DFT results

r²SCAN run on trigonal LiAcIr₂Ga₂ (space group No. 164), iridium-193 Mössbauer spectra finished: iridium isomer shift referenced to metallic iridium = 1.27 mm/s
r²SCAN run on monoclinic La₈CoNi₂Ir (space group No. 10), iridium-193 Mössbauer spectra finished: iridium isomer shift referenced to metallic iridium = 3.51 mm/s
r²SCAN run on orthorhombic Zr₄Ru₃Ir (space group No. 47), iridium-193 Mössbauer spectra finished: iridium isomer shift referenced to metallic iridium = 1.56 mm/s
r²SCAN run on tetragonal TiIr₄Zn₂Ge (space group No. 123), iridium-193 Mössbauer spectra finished: iridium isomer shift referenced to metallic iridium = -0.64 mm/s
r²SCAN run on Mn3Ir (space group P4/mmm), 193Ir Mössbauer spectrum finished: iridium isomer shift referenced to metallic iridium = 0.85 mm/s
r²SCAN run on tetragonal Ti₄IrZn (space group No. 123), iridium-193 Mössbauer spectra finished: iridium isomer shift referenced to metallic iridium = 1.40 mm/s
r²SCAN run on YMnIrSi2 (space group I-4m2), 193Ir Mössbauer spectrum finished: iridium isomer shift referenced to metallic iridium = 0.17 mm/s
r²SCAN run on hexagonal Co₂Ir (space group No. 191), iridium-193 Mössbauer spectra finished: iridium isomer shift referenced to metallic iridium = 0.48 mm/s